First-principles data

A $\mathrm{O_{i}}$-$\mathrm{Ti_{Zr}}$ pair in monoclinic ZrO$_{2}$ (space group P2$_{1}$/c) (charge -1, spin 1/2, about C1 symmetry, nucleus: Zr with 7 O at 2.06 to 2.28 Å, 3.2 Å from the atom with the most spin) was studied in r2SCAN on HSE06 geometries (remark: this charge is never the stable one; the sign means little, as η is near 1), where its quadrupole coupling eQVzz/h of ⁹¹Zr equals -19.7 MHz.